NiZn2Al in #194, with the lattice vectors of PtZn2Al; LAK; electronic density of states near the Fermi level (within about 0.2 eV) 0.265 states/eV per atom
Rb2PbF2I4 in #139; r²SCAN; reciprocal of the direction-averaged inverse hole effective mass 0.820 m_e
Cu3AsS3Se in Ama2; WC; theoretical bandgap energy 0.0 eV
Sr3Zn3SeTeS4 in C2; GGA-PBEsol; volume 24 Å3/atom
Zr3Te2 in #139, (001) biaxial strain, ε∥ = +3%, ε⊥ = 0; MS-PBEl; theoretical bandgap energy 0.0 eV
Mn6CAs2 in #162, 10 GPa; HSE (remark: doubtful); magnetic moment per atom 2.5 μB per atom
ZnMgSe2 in #1; GGA-PBEsol; electron band mass 0.14 m_e
TiPtS4 in P-3m1; HSE06+D3(BJ); theoretical bandgap energy 0.8 eV